fluorinated (10-10) facet of wurtzite-phase ZnO carrying 11.9 F per square nanometre, ligand transfer F* + SiBr(CH3)3 → Br* + SiF(CH3)3, which hands Br to a top Zn atom (originally bonded to 4 F and 1 O), simulation cell with a 1.34 nm² cross-section parallel to the surface
functional: r2SCAN+rVV10
remark: the surface is metastable, as it has a lower form
length of the new Br-Zn bond in the product: 2.42 Å